First-principles data

## rhombohedral Ba3Sr2Al9 (space group R3m)
LAK results
remark: doubtful: it includes the strain energy of another functional's geometry
formation energy: -0.2 eV per atom

## trigonal MgSnPbBr6 (space group P312)
r2SCAN results
formation energy: -1.3 eV per atom

## In3TeSeS (space group Cm), sheet, 1 layer
LDA results
remark: doubtful: it includes the strain energy of another functional's geometry
formation energy: -0.4 eV per atom

## Ni2GaBi (space group Pmn21)
SevenNet-0 (machine-learned potential) results
formation energy: -0.2 eV per atom

## rhombohedral TiBiRu2O6 (space group R3)
SevenNet-l3i5 (machine-learned potential) results
remark: doubtful: it relaxed to a cell whose proportions differ from the given one's by over 8%
formation energy: -1.3 eV per atom

## orthorhombic HfTiSi4 (space group Amm2)
PBE results
formation energy: -0.6 eV per atom

## tetragonal Si3CGe2 (space group I-4m2)
LDA results
formation energy: 0.3 eV per atom

## CoAl2 (space group P-3m1)
PET-OMat-S (machine-learned potential) results
formation energy: 0.0 eV per atom

## tetragonal Pb4TeSSe2 (space group I4/mmm)
MACE-MPA-0 (machine-learned potential) results
formation energy: -0.5 eV per atom

## monoclinic SnGeSb4Te8 (space group P2/m)
PET-OMat-S (machine-learned potential) results
formation energy: 0.0 eV per atom

## trigonal EuCd2As2 (space group P-3m1)
SevenNet-l3i5 (machine-learned potential) results
formation energy: -0.6 eV per atom

## zinc-blende indium phosphide
PBE+D3(BJ) results
remark: doubtful: it includes the strain energy of another functional's geometry
formation energy: -0.2 eV per atom
measured: formation enthalpy -88.7 kJ/mol (298 K)

## hexagonal WSeTe (space group P6_3mc)
r²SCAN+rVV10 results
remark: doubtful: it includes the strain energy of another functional's geometry
formation energy: -0.3 eV per atom

## Ba2Sr4PbSnO2 (space group P-4m2)
PBE results
remark: doubtful: it includes the strain energy of another functional's geometry
formation energy: -1.4 eV per atom

## trigonal Ga2SeS (space group P3m1)
PBE+D3 results
formation energy: -0.7 eV per atom

## InS (space group P63/mmc)
PET-OMAD-S+D3(BJ) (machine-learned potential) results
formation energy: -0.6 eV per atom
measured: InS (Pnnm): formation enthalpy -138.1 kJ/mol (298.15 K)

## monoclinic TaAsP (space group Cm)
PET-MAD-S 1.6 (machine-learned potential) results
formation energy: -0.6 eV per atom

## rhombohedral Li2PNbS6 (space group R3)
r2SCAN results
remark: doubtful: it includes the strain energy of another functional's geometry
formation energy: -0.8 eV per atom

## rhombohedral InAlCTe (space group R3m)
LDA results
remark: doubtful: it includes the strain energy of another functional's geometry
formation energy: 0.3 eV per atom

## rhombohedral GeBiSbTe4 (space group R3m), free-standing 2D crystal, 1-layer
LDA results
formation energy: -0.1 eV per atom

## CdZn2O3 (space group Imm2)
PBEsol results
formation energy: -1.3 eV per atom

## orthorhombic Ga3P2As (space group Imm2)
PET-OMat-S (machine-learned potential) results
formation energy: -0.4 eV per atom

## Y2Sc3N5 (space group Immm)
PBE results
formation energy: -1.8 eV per atom

## SiO2 (space group Pna21)
PBE+D4 results
remark: doubtful: it includes the strain energy of another functional's geometry
formation energy: -2.7 eV per atom
measured: SiO2 (amorphous): formation enthalpy -903.49 kJ/mol, or -3.1213 eV/atom (298.15 K)

## W6CoIr (space group Pm-3)
PET-OMat-S (machine-learned potential) results
formation energy: 0.1 eV per atom

## monoclinic GaAlO3 (space group C2/m)
LDA results
formation energy: -2.9 eV per atom

## tetragonal red lead (Pb3O4) (space group P4_2/mbc)
r2SCAN results
formation energy: -1.2 eV per atom
measured: formation enthalpy -176 kcal/mol, or -1.09 eV/atom (298 K)

## tetragonal thorium digermanide (ThGe2) (space group I4_1/amd)
PBEsol results
formation energy: -0.6 eV per atom

## Bi2SSeTe (space group R3m)
PBE+D3(BJ) results
formation energy: -0.4 eV per atom

## orthorhombic SrMgO2 (space group Pnma)
MACE-MPA-0 (machine-learned potential) results
formation energy: -2.8 eV per atom

## orthorhombic Li2Ag2Sn2Sb3As (space group Fmm2)
PBE results
formation energy: -0.2 eV per atom

## rhombohedral Mg3CdSnSiO8 (space group R3m)
PW91 results
remark: doubtful: it includes the strain energy of another functional's geometry
formation energy: -2.2 eV per atom